Simulation summary

## hcp Al (space group P63/mmc), at 5 GPa
DFT-HSE06 results
calculated band gap: 0.00 eV
experiment: Al (Fm-3m) at ambient pressure: band gap 0 eV (a metal, no gap)

## LaAgTiO4 (space group P4/nmm, no. 129), at 6 GPa
DFT-HSE06 results
calculated band gap: 3.20 eV